With G0W0@ωB97X-D3(BJ)//ωB97X-D3(BJ), we obtain for gaseous SnMe2 (name: dimethyltin) a negative of the energy of occupied level 1 relative to vacuum, counted from the highest, degenerate levels grouped of 8.1 eV.
Calculations on a single Co adatom on the Mo(110) surface alloy with 25 at.% Ru in the outermost layer with transition-state theory on RPBE with r2SCAN+rVV10's prefactor (remark: not checked against measurements; functionals disagree on its spin; the added element's arrangement is assumed) yield a per-path rate constant for hopping in the lowest-barrier direction at 25 °C of 8500 s⁻¹, a per-path rate constant for hopping in the lowest-barrier direction at 100 °C of 460000 s⁻¹, a per-path rate constant for hopping in the lowest-barrier direction at 250 °C of 4.3e+07 s⁻¹ and a per-path rate constant for hopping in the lowest-barrier direction at 400 °C of 5.3e+08 s⁻¹.
Calculations on a C atom (in C5H7O2; bonded to 3 H and C; one of 2 alike) of reacted acetylacetone (enol) (split into C5H7O2 (on Zr) and H (on O)) on bare, unpassivated (1̄11) surface of the monoclinic polymorph of ZrO₂ (adsorbed at a surface density of 0.75 × 10¹⁴ per cm²) with PBEsol ΔSCF on r2SCAN+rVV10 geometries (remark: not checked against measurements; other products may be lower) yield a C 1s chemical shift relative to C bonded to 3 H and C in gas-phase Hacac, mean of 2 such atoms of -0.94 eV.
Calculations on interstitial Ir in 4H-SiC (space group P63mc) (4H polytype, charge +2, spin 1/2, about Cs symmetry, nucleus: Si with 4 C at 1.76 to 2.04 Å and 1 Ir at 2.18 Å, 2.18 Å from the atom with the most spin) with r2SCAN on HSE06 geometries (remark: this charge is never the stable one; sensitive to the k-mesh; the isotropic part lacks core polarization) yield a Si-29 contact hyperfine constant of -13.5 MHz and an A_dip(²⁹Si) (A∥ = A_iso + 2A_dip) of -6.80 MHz.
Calculations on Al on La's site next to a vacancy of O in hexagonal La2O3 (space group P-3m1) (charge +2, at a 6-fold site of O, 4-fold site of O and a 4-fold site of O, C1 symmetry, local vibrational mode: the 2nd highest of 4, mainly a stretch of O-Al) with r2SCAN (remark: its lab check passed, but had no case like this) yield a harmonic isotopic shift on replacing ¹⁶O with ¹⁸O at a site 1.80 Å from the defect's Al of -19.0 cm-1.
Calculations on a Ga vacancy near the interface of pseudomorphic Al0.5Ga0.5N on GaN(0001) (4.1 Å into the Al0.5Ga0.5N from interface 1, the Ga face, (0001), of GaN against Al0.5Ga0.5N, at a site bonded to 4 N) with r2SCAN (remark: one site in one model; a metastable level in HSE06; the defect moves or rebonds away from this site; the same calculation in HSE06 missed its lab check) yield a thermodynamic charge-state transition energy (+3/+2) from the valence band top of GaN of 0.40 eV.
With r2SCAN on HSE06 geometries, we obtain for Cu on Y's site in cubic Y2O3 (space group Ia-3) (charge -1, spin 1/2, on the Y site with 6 O at a mean 2.28 Å, about C1 symmetry, nucleus: Y with 6 O at 2.24 to 2.37 Å, 4.06 Å from the atom with the most spin) (remark: hardly checked against measurements for such a metal; the isotropic part lacks core polarization) an isotropic part of the ⁸⁹Y hyperfine tensor of -1.65 MHz and an A_dip(⁸⁹Y) (A∥ = A_iso + 2A_dip) of -0.34 MHz.
With r2SCAN with half a core hole, we obtain for an O atom (neighbours Ga at 1.97 Å (which has 4 O), Zn at 1.97 Å (4 O), Zn at 2.10 Å (4 O), Zn at 2.11 Å (4 O); 3.89 Å from the defect) at an O vacancy (charge 0; the missing O was bonded to 3 Ga; nearest metals Ga at 1.6 Å, Ga at 1.7 Å, Zn at 3.4 Å, Zn at 3.4 Å and Ga at 3.5 Å) in a-Ga-Zn-O (cation ratio Ga:Zn = 2:1) (1 eV line broadening, absolute energy scale set by the measured peak of ZnO) (remark: not checked against measurements; a learned potential made the glass; includes a lasting rearrangement of the glass) a cross section at the 1st of 3 maxima in the O K-edge NEXAFS spectrum of 1.72 Mb, a σ_abs at O K-edge peak 2 of 3 of 0.65 Mb and an O K-edge XAS peak height (absolute cross section, 3rd of 3 peaks) of 0.55 Mb.
With r2SCAN, we obtain for Zn-substituted GaAlAs₂ (P-4m2, 12.5% of the Al sublattice, dopant concentration 1.4×10²¹ cm⁻³) (periodically doped ordered alloy, neutral impurities, r2SCAN cell parameters from before doping) (remark: not checked against measurements) a Δ(E_VBM − EF) on switching on spin-orbit coupling for the pristine host in the rigid-band approximation (RBA) at the same p-type carrier density of 0.094 eV.
Calculations on Si randomly substituted for Al in RhAl (space group Pm3̄m) (24% of Al sites, equivalent to 11.8 per 100 total lattice sites, no thermal vibrations, isotropic average) with PBEsol + Kubo-Greenwood (remark: over 15% unsure, as the sampled cells differ; the extrapolation to zero broadening is over 20% unsure; a cell changed shape, which a film might not allow) yield a residual (zero-temperature) resistivity of 12.3 uOhm cm and a concentration-normalised residual resistivity of the defects of 1.0 μΩ cm per % of sites.
Calculations on a Ga atom (bonded to 4 O; 2.96 Å from the defect) at an O vacancy (charge +2; the missing O was bonded to 3 Ga; nearest metals Ga at 1.9 Å, Ga at 2.2 Å, Ga at 2.9 Å, Ga at 3.0 Å and Ga at 3.2 Å) in am-Ga₂O₃ with LAK on r2SCAN geometries (remark: such values missed their lab check; a learned potential made the glass; includes a lasting rearrangement of the glass) yield a C_Q (e²qQ/h) of ⁷¹Ga of 19.0 MHz.
Calculations on GeH₄ + BCl₃ → GeH₃Cl + BHCl₂ (gas-phase ligand exchange) with PBE0-D3(BJ)//ωB97X-D3(BJ) (remark: not checked against measurements) yield a ΔH of reaction at 298 K of 9.6 kJ/mol.
With r2SCAN, we obtain for Sb at the coincidence interface of Mo(001) with TiN(001) (one solute atom per 0.79 nm², matched at 8:9 surface cells, rotated by 45°, TiN strained by -0.7% and -0.7%) (remark: this method missed its lab check; an idealized interface, with no sites tried inside the TiN) a Rice-Wang change in work of separation per solute atom, solute on the Mo fracture surface (negative if embrittling) of -2.17 eV and a change in the Griffith work of interfacial separation due to the solute (solute on the Mo fracture surface) of -0.44 J m⁻².
With transition-state theory on RPBE//r2SCAN+rVV10, we obtain for the etch step (*Ge)(*GeH)2GeH + H2(g) → (*GeH)2GeH2 + *GeH (H2 breaking the Ge-Ge back bond) on Ge(110) with a monolayer of H (one on each outermost Ge atom) (1.36 nm² surface cell) (remark: r2SCAN+rVV10 missed its lab check on barriers) a base-10 logarithm of the reaction rate in s⁻¹ per unoccupied site, starting from the gaseous reactant at 1 Torr and 25 °C of -36.4, a base-10 logarithm of the reaction rate in s⁻¹ per unoccupied site, starting from the gaseous reactant at 1 Torr and 250 °C of -18.6 and a base-10 logarithm of the reaction rate in s⁻¹ per unoccupied site, starting from the gaseous reactant at 1 Torr and 600 °C of -9.2.
Calculations on Al on Hf's site (3.2 Å into the monoclinic HfO2(001) from the electrode's outer plane; nearest its centre are Al at 0.0 Å, O at 1.8 Å and O at 1.8 Å) in a stack of monoclinic HfO2(001) between TaN(001) electrodes with PBEsol on r2SCAN geometries (remark: atoms' shifts narrowly missed their lab check; one small model of the interface; the stack has a lower, rebuilt form; includes a wider rearrangement of the stack; atoms move off their sites) yield an initial-state O 1s core-level shift (CLS) in binding energy due to the defect for a single atom at 1.8 Å from its centre (lower in value of 2 inequivalent sites there) of -0.23 eV, an initial-state O 1s BE shift due to the defect for the atom with the higher of 2 distinct values 1.8 Å from its center of 0.04 eV, a defect-induced initial-state O 1s core-level shift for one atom 1.9 Å from the defect center of -0.18 eV, a defect-induced initial-state Hf 4f core-level shift for one atom 2.8 Å from the defect center of -0.52 eV, a defect-induced initial-state O 1s core-level shift for one atom 3.0 Å from the defect center of -0.32 eV and a defect-induced initial-state Hf 4f core-level shift for one atom 3.2 Å from the defect center of -0.15 eV.
Calculations on Sc on Ga's site next to interstitial N in wurtzite GaN (space group P63mc) (charge -1) with r2SCAN (remark: such values missed their lab check, which had only other elements) yield an initial-state Ga 2p core-level binding energy shift relative to the pristine crystal for an atom 2.4 Å from the defect center of -0.73 eV, an initial-state Ga 2p core-level binding energy shift relative to the pristine crystal for an atom 2.6 Å from the defect center of -0.72 eV, an initial-state Ga 2p core-level binding energy shift relative to the pristine crystal for an atom 2.8 Å from the defect center of -0.61 eV, an initial-state Ga 2p core-level binding energy shift relative to the pristine crystal for an atom 3.0 Å from the defect center of -0.48 eV, an initial-state Ga 2p core-level binding energy shift relative to the pristine crystal for an atom 3.9 Å from the defect center of -0.29 eV and an initial-state Ga 2p core-level binding energy shift relative to the pristine crystal for an atom 4.1 Å from the defect center of -0.38 eV.